At the SevenNet-0 (machine-learned potential) level, Rh4Ni3 in Cm, No. 8 shows a shear modulus (Hill average) of 65.08 GPa, a Young's modulus (Hill average) of 179.7 GPa, a Poisson's ratio (Hill average) of 0.380, a longitudinal speed of sound in a polycrystal of 5.607 km/s, a transverse speed of sound in a polycrystal of 2.464 km/s and an elastic Debye temperature of 352.2 K.

At the PET-OMat-S (machine-learned potential) level, zinc germanium arsenide in P-4m2, No. 115 shows a shear modulus (Hill average) of 33.51 GPa, a Young's modulus (Hill average) of 84.42 GPa, an elastic constant C11 of 107.5 GPa, an elastic constant C12 of 26.68 GPa, an elastic constant C13 of 43.86 GPa and an elastic constant C33 of 83.49 GPa.

According to MACE-MPA-0 (machine-learned potential), CaAuGa6 in P4/mmm has a shear modulus (Hill average) of 18.32 GPa, a Young's modulus (Hill average) of 49.36 GPa, an elastic constant C11 of 70.90 GPa, an elastic constant C12 of 36.19 GPa, an elastic constant C13 of 48.66 GPa and an elastic constant C33 of 81.49 GPa.

At the PET-OMat-S (machine-learned potential) level, Ru6Ge2Si in P-62m, No. 189 shows a shear modulus (Hill average) of 69.75 GPa, a Young's modulus (Hill average) of 190.5 GPa, an elastic constant C11 of 334.7 GPa, an elastic constant C12 of 264.6 GPa, an elastic constant C13 of 136.9 GPa and an elastic constant C33 of 386.1 GPa.

According to rVV10, HfZrPtTe6 in Cm has a shear modulus (Hill average) of 16.13 GPa, a Young's modulus (Hill average) of 41.18 GPa and a Poisson's ratio (Hill average) of 0.276.

According to PET-OMat-S (machine-learned potential), MgTi2B6 in P6/mmm has a shear modulus (Hill average) of 215.5 GPa, a Young's modulus (Hill average) of 486.4 GPa, an elastic constant C11 of 576.5 GPa, an elastic constant C12 of 63.30 GPa, an elastic constant C13 of 73.04 GPa and an elastic constant C33 of 412.6 GPa.

At the PET-OMat-S (machine-learned potential) level, TiNi2Pd2Cu3 in P4mm, No. 99 shows a shear modulus (Hill average) of 66.06 GPa, a Young's modulus (Hill average) of 174.8 GPa, an elastic constant C11 of 236.8 GPa, an elastic constant C12 of 114.8 GPa, an elastic constant C13 of 145.4 GPa and an elastic constant C33 of 196.5 GPa.

According to PET-OMAD-S (machine-learned potential), ordered Ga0.125Al0.875Sb0.25As0.75 in Pm, No. 6 has a shear modulus (Hill average) of 33.37 GPa, a Young's modulus (Hill average) of 84.81 GPa, a Poisson's ratio (Hill average) of 0.271, a Vickers hardness (empirical estimate) of 5.038 GPa, a longitudinal speed of sound in a polycrystal of 5.112 km/s and a transverse speed of sound in a polycrystal of 2.865 km/s.

According to PBEsol, CaHfN2 in Pmmn, No. 59 (remark: doubtful: two programs disagree under PBEsol) has a shear modulus (Hill average) of 29.53 GPa, a Young's modulus (Hill average) of 82.26 GPa, a Poisson's ratio (Hill average) of 0.393, a longitudinal speed of sound in a polycrystal of 5.025 km/s, a transverse speed of sound in a polycrystal of 2.110 km/s and an elastic Debye temperature of 285.3 K.

According to MACE-MPA-0 (machine-learned potential), ZrNi7 in P-6m2, No. 187 has a shear modulus (Hill average) of 59.16 GPa, a Young's modulus (Hill average) of 159.8 GPa, an elastic constant C11 of 257.7 GPa, an elastic constant C12 of 155.6 GPa, an elastic constant C13 of 119.4 GPa and an elastic constant C33 of 300.9 GPa.

At the PET-OMat-S (machine-learned potential) level, LaIrGa2 in Cmcm, No. 63 shows a shear modulus (Hill average) of 18.16 GPa, a Young's modulus (Hill average) of 50.97 GPa, a Poisson's ratio (Hill average) of 0.403, a longitudinal speed of sound in a polycrystal of 3.488 km/s, a transverse speed of sound in a polycrystal of 1.405 km/s and an elastic Debye temperature of 171.1 K.

At the MACE-MPA-0 (machine-learned potential) level, Ta2FeZn in P4/mmm, No. 123 shows a shear modulus (Hill average) of 48.82 GPa, a Young's modulus (Hill average) of 133.4 GPa, an elastic constant C11 of 206.5 GPa, an elastic constant C12 of 135.6 GPa, an elastic constant C13 of 146.5 GPa and an elastic constant C33 of 234.5 GPa.

According to SevenNet-l3i5 (machine-learned potential), Mg3BN3 in P4/mmm has a shear modulus (Hill average) of 50.27 GPa, a Young's modulus (Hill average) of 130.8 GPa, an elastic constant C11 of 226.9 GPa, an elastic constant C12 of 27.18 GPa, an elastic constant C13 of 51.89 GPa and an elastic constant C33 of 282.2 GPa.

According to PET-OMat-S (machine-learned potential), ordered Mg0.25Hg0.75Se0.75Te0.25 in Amm2, No. 38 has a shear modulus (Hill average) of 13.85 GPa, a Young's modulus (Hill average) of 37.13 GPa, a Poisson's ratio (Hill average) of 0.341, a longitudinal speed of sound in a polycrystal of 2.955 km/s, a transverse speed of sound in a polycrystal of 1.453 km/s and an elastic Debye temperature of 154.1 K.

According to PET-OMat-S (machine-learned potential), Cu2ZnTiS2Se2 in Aem2, No. 39 has a shear modulus (Hill average) of 16.58 GPa, a Young's modulus (Hill average) of 45.83 GPa, a highest zone-centre vibration of the computed cell of 350.6 cm⁻¹, an energy relative to the Fmm2 order of 55.47 meV/atom, a Poisson's ratio (Hill average) of 0.382 and a longitudinal speed of sound in a polycrystal of 4.351 km/s.

At the MACE-MPA-0 (machine-learned potential) level, ordered LaCd0.5Zn0.5PO in P-4m2, No. 115 shows a shear modulus (Hill average) of 36.40 GPa, a Young's modulus (Hill average) of 93.74 GPa, an elastic constant C11 of 149.2 GPa, an elastic constant C12 of 46.90 GPa, an elastic constant C13 of 45.33 GPa and an elastic constant C33 of 100.4 GPa.

At the PET-OMat-S (machine-learned potential) level, MoCr8 in I4/mmm, No. 139 shows a shear modulus (Hill average) of 112.8 GPa, a Young's modulus (Hill average) of 286.3 GPa, an elastic constant C11 of 406.9 GPa, an elastic constant C12 of 105.9 GPa, an elastic constant C13 of 108.0 GPa and an elastic constant C33 of 406.5 GPa.

At the PET-OMat-S (machine-learned potential) level, TiAg6Al5 in Cmmm, No. 65 shows a shear modulus (Hill average) of 24.63 GPa, a Young's modulus (Hill average) of 67.83 GPa, a Poisson's ratio (Hill average) of 0.377, a longitudinal speed of sound in a polycrystal of 4.283 km/s, a transverse speed of sound in a polycrystal of 1.903 km/s and an elastic Debye temperature of 249.2 K.

At the MACE-MPA-0 (machine-learned potential) level, Lu2RuIr in Fm-3m, No. 225 (using the Sc2RuIr cell parameters) shows a shear modulus (Hill average) of 95.75 GPa, a Young's modulus (Hill average) of 251.6 GPa, an elastic constant C11 of 373.8 GPa, an elastic constant C12 of 151.2 GPa, an elastic constant C44 of 86.59 GPa and a Poisson's ratio (Hill average) of 0.314.

According to SevenNet-l3i5 (machine-learned potential), plutonium monoselenide in Pm-3m, No. 221 has a shear modulus (Hill average) of 39.81 GPa, a Young's modulus (Hill average) of 97.56 GPa, an elastic constant C11 of 147.9 GPa, an elastic constant C12 of 14.84 GPa, an elastic constant C44 of 27.85 GPa and a Poisson's ratio (Hill average) of 0.225.

At the WC level, TlYbBr3 in Pm-3m, No. 221 shows a shear modulus (Hill average) of 9.48 GPa, a Young's modulus (Hill average) of 24.88 GPa, an elastic constant C11 of 58.86 GPa, an elastic constant C12 of 3.64 GPa, an elastic constant C44 of 3.72 GPa and a Poisson's ratio (Hill average) of 0.312.

According to MACE-MPA-0 (machine-learned potential), Zr2CoPtCu2Ga2 in P-4m2, No. 115 (remark: doubtful: it relaxed to a cell whose proportions differ from the given one's by over 8%) has a shear modulus (Hill average) of 26.21 GPa, a Young's modulus (Hill average) of 74.41 GPa, an elastic constant C11 of 184.1 GPa, an elastic constant C12 of 122.6 GPa, an elastic constant C13 of 152.9 GPa and an elastic constant C33 of 168.3 GPa.

At the PET-OMat-S (machine-learned potential) level, Mn5Fe in Cm, No. 8 shows a shear modulus (Hill average) of 98.35 GPa, a Young's modulus (Hill average) of 250.8 GPa, a Poisson's ratio (Hill average) of 0.275, a longitudinal speed of sound in a polycrystal of 6.070 km/s, a transverse speed of sound in a polycrystal of 3.380 km/s and an elastic Debye temperature of 509.7 K.

According to PET-OMAD-S (machine-learned potential), Pb3CdSnTe5 in R3m, No. 160 has a shear modulus (Hill average) of 16.73 GPa, a Young's modulus (Hill average) of 44.24 GPa, an elastic constant C11 of 61.31 GPa, an elastic constant C12 of 29.26 GPa, an elastic constant C13 of 34.48 GPa and an elastic constant C33 of 54.51 GPa.

According to PET-OMat-S (machine-learned potential), Pb3MgSnSe5 in R-3m, No. 166 (R-3m-ordered, unlike-pair fraction 33%) has a shear modulus (Hill average) of 22.50 GPa, a Young's modulus (Hill average) of 58.19 GPa, a highest zone-centre vibration of the computed cell of 223.8 cm⁻¹, an energy relative to the R3m order of -0.184 meV/atom, a Poisson's ratio (Hill average) of 0.293 and a longitudinal speed of sound in a polycrystal of 3.330 km/s.

At the PET-OMAD-S (machine-learned potential) level, BaSeBr in Immm shows a shear modulus (Hill average) of 8.02 GPa, a Young's modulus (Hill average) of 21.58 GPa, a Poisson's ratio (Hill average) of 0.346, a longitudinal speed of sound in a polycrystal of 2.707 km/s, a transverse speed of sound in a polycrystal of 1.314 km/s and an elastic Debye temperature of 134.0 K.

At the PET-OMat-S (machine-learned potential) level, Hf3Cr2C2N3 in I4mm, No. 107 shows a shear modulus (Hill average) of 136.0 GPa, a Young's modulus (Hill average) of 341.3 GPa, an elastic constant C11 of 424.2 GPa, an elastic constant C12 of 158.8 GPa, an elastic constant C13 of 119.0 GPa and an elastic constant C33 of 445.7 GPa.

According to PET-OMat-S (machine-learned potential), Y2Co2CIn2 in C2/m has a shear modulus (Hill average) of 35.22 GPa, a Young's modulus (Hill average) of 92.34 GPa, a Poisson's ratio (Hill average) of 0.311, a longitudinal speed of sound in a polycrystal of 4.369 km/s, a transverse speed of sound in a polycrystal of 2.288 km/s and an elastic Debye temperature of 285.8 K.

At the PET-OMat-S (machine-learned potential) level, LaNiGeN in P4/nmm shows a shear modulus (Hill average) of 54.79 GPa, a Young's modulus (Hill average) of 143.2 GPa, an elastic constant C11 of 167.4 GPa, an elastic constant C12 of 83.37 GPa, an elastic constant C13 of 99.04 GPa and an elastic constant C33 of 233.1 GPa.

According to PET-OMat-S (machine-learned potential), Ir3NiGa2 in P-3m1 has a shear modulus (Hill average) of 93.11 GPa, a Young's modulus (Hill average) of 246.0 GPa, an elastic constant C11 of 373.8 GPa, an elastic constant C12 of 172.9 GPa, an elastic constant C13 of 144.0 GPa and an elastic constant C33 of 392.2 GPa.

According to PET-MAD-S 1.6 (machine-learned potential), Pd2Al in P6_3/mmc, No. 194 has a shear modulus (Hill average) of 40.99 GPa, a Young's modulus (Hill average) of 113.2 GPa, an elastic constant C11 of 228.0 GPa, an elastic constant C12 of 174.0 GPa, an elastic constant C13 of 91.11 GPa and an elastic constant C33 of 266.1 GPa.

At the PBEsol level, potassium hexafluororhenate(IV) in P-3m1, No. 164 shows a shear modulus (Hill average) of 13.79 GPa, a Young's modulus (Hill average) of 35.90 GPa, an elastic constant C11 of 55.03 GPa, an elastic constant C12 of 21.03 GPa, an elastic constant C13 of 20.17 GPa and an elastic constant C33 of 41.83 GPa.